Simulation summary

1. ZrVS4 in C2/m, #12: r2SCAN+rVV10 minimum interlayer atom–atom distance 3.46 Å
2. HfSe5 in Cmcm: r2SCAN+rVV10 minimum interlayer atom–atom distance 3.94 Å